Computed values

| formula | symmetry | theory | result |
|---|---|---|---|
| PbSnSeTe | P4/mmm | DFT (LDA) | a-axis lattice constant 4.363 Å; unit-cell edge length c 6.138 Å; ρ 7.569 g/cm3; average nearest-neighbour interatomic distance 3.069 Å; minimum distance from Se to its nearest neighbors 3.069 Å; maximum distance from Se to its first-shell neighbors 3.085 Å |
| SrEu₂As₄ | Fdd2 | PBE+U | largest on-site spin moment 6.730 Bohr magnetons |